DFT results

Calculations on an O atom (neighbours In at 2.07 Å (which has 5 O), In at 2.13 Å (6 O), In at 2.18 Å (6 O); 2.93 Å from the defect) at an O vacancy (charge +1; the missing O was bonded to 3 In and 1 Ga; nearest metals Ga at 1.8 Å, In at 2.3 Å, In at 2.5 Å, In at 2.7 Å and Ga at 3.3 Å) in a-InGaZnO4 at a low density of 5.53 g/cm³ with HSE06 on r2SCAN geometries (remark: not checked against measurements; a learned potential made the glass; this form is never the stable one in HSE06) yield a ¹⁷O Fermi contact term of -65.8 MHz, a principal value of A(¹⁷O) with the smallest magnitude of -55.2 MHz, a ¹⁷O hyperfine principal value (intermediate in magnitude) of -56.3 MHz and a principal value of A(¹⁷O) with the largest magnitude of -86.1 MHz.